Calculations on an atomically thin sheet of Hf₂TiSnS₈ (space group C2/m, no. 12) (2L) with rVV10 yield an electron effective mass of 0.39 m₀.

With PET-MAD-S 1.6 (machine-learned potential), we obtain for TaNbW4 (space group P-3m1) a ΔE_f of -0.06 eV atom⁻¹.

Calculations on Sn substituting for Ni in wolframite-type NiMoO4 (space group P2/c) (1 in 4) with r2SCAN (remark: not the ground state) yield a net spin magnetisation per cell of 4 μB and a maximum local spin moment of 1.593 μB.

With r2SCAN+D4, we obtain for the Cu_Cd defect in Mg₂CdZnTe₄ (space group Amm2, no. 38) (1/4 substitution) a substitution energy of 1.66 eV.

Calculations on the V_Sb⁰ defect in Rh₂Sb (space group Pnma, no. 62) (supercell of 24 atoms, under rhodium-rich conditions) with LDA (remark: doubtful: it includes the strain energy of another functional's geometry) yield a formation energy of 3.12 eV.

Calculations on the Sn_Ga defect in Ca₂Mg₃Ga (space group R3̄m, no. 166) (1/4 substitution) with PET-MAD-S 1.6 (machine-learned potential) yield a substitution energy of -0.55 eV.

With PBEsol, we obtain for the (100) surface of AuAg4In (space group C2/m) (8.7 Å film) a specific surface energy of 1.05 J m⁻².

With HSE12s, we obtain for the (010) facet of Ta₂Rh₃ (space group Fdd2, no. 43) (9.8 Å thick film) a work function φ of 4.53 eV.

Calculations on HfRuRhIn (space group F4̄3m, no. 216) with SCAN yield an electronic density of states near the Fermi level (within about 0.4 eV) of 0.184 states/eV per atom.

With MS-PBEl, we obtain for Al substituting for Ni in MgNi2P2 (space group I4/mmm) (1 in 10) an electronic density of states near the Fermi level (within about 0.4 eV) of 0.315 states/eV per atom.

Calculations on Ta3W5 (space group Im-3m) with PET-MAD-S 1.6 (machine-learned potential) yield a ΔE_mix vs. Im3̄m W and Im3̄m Ta of -78.59 meV per atom, a Voigt-Reuss-Hill Poisson ratio ν_VRH of 0.318, a polycrystalline longitudinal sound velocity of 4.094 km/s, a transverse wave speed c_T in a polycrystalline solid of 2.116 km/s and a θ_D^el of 276.4 K.

Calculations on VSe₂ (space group R3m, no. 160) with LDA yield an electronic density of states near the Fermi level (within about 0.2 eV) of 0.663 states/eV per atom, a mean magnitude of the group velocity on the Fermi surface of 1.933 10⁵ m/s, a degree of spin polarisation around E_F of -25.46 % and a maximum local spin moment of 0.676 μB.

With r2SCAN, we obtain for Pb substituting for In (site 2 of 7) in In7P6As (space group R3m) (1 in 21) (remark: doubtful) a net spin magnetisation per cell of 0.112 μB and a maximum local spin moment of 0.018 μB.

Calculations on Ta4Nb3 (space group C2/m) with PBEsol yield an electronic density of states near the Fermi level (within about 0.4 eV) of 1.361 states/eV per atom.

With PET-OMAD-S (machine-learned potential), we obtain for the Cᵢ⁰ defect in ZrOsAs (space group P31m, no. 157) (vs. pure elements, 27 atoms/cell) a formation energy of 1.25 eV.

With r2SCAN, we obtain for the (100) facet of Zr₄RhGa (space group I422, no. 97) (6.6 Å thick film) a theoretical E_gap of 0.00 eV.

Calculations on RbK₂SbBr₆ (space group R3, no. 146) with HSE06 yield a unit cell dimension a of 8.166 Å and a c lattice constant of 21.25 Å.

Calculations on the Zr_Hf⁰ defect (next to 4 S) in Hf₃ZrS₇Te (space group Pm, no. 6) (calculated in a cell of 24 atoms) with r2SCAN+D3(BJ) (remark: doubtful: the average over energy may be far from the value at the Fermi level itself, and can even change the other way) yield an electronic density of states near the Fermi level (within about 0.4 eV) of 0.127 states/eV per atom.

With BLYP, we obtain for the Ir_Sn⁰ defect in Sr₅IrSnN₂ (space group P4/mmm, no. 123) (vs. pure elements, 36 atoms/cell) (remark: not the ground state; doubtful: it includes the strain energy of another functional's geometry) a formation energy of 1.70 eV.

With vdW-DF3-opt1, we obtain for the (101) facet of HfMo₂Ga₂ (space group P4/mbm, no. 127) (10.6 Å thick film) a theoretical E_gap of 0.00 eV.

With PBEsol, we obtain for the Se_In defect in thortveitite-type In₂Si₂O₇ (1/6 substitution) a net spin magnetisation per cell of 1 μB and a maximum local spin moment of 0.372 μB.

With PBEsol, we obtain for a neutral Sc vacancy (site 2 of 2) in Sc6Sb3AsSe2 (space group C2/m) (36-atom cell) an electronic density of states near the Fermi level (within about 0.4 eV) of 0.325 states/eV per atom.

With HSE06, we obtain for CaAu4P2 (space group P42/mnm) (remark: doubtful: it includes the strain energy of another functional's geometry) a ΔE_f of -0.31 eV atom⁻¹.

Calculations on the (112̄0) facet of CrAlF₆ (space group R3̄, no. 148) (9.9 Å thick film) with HSE06 yield a VBM depth below vacuum of 10.13 eV.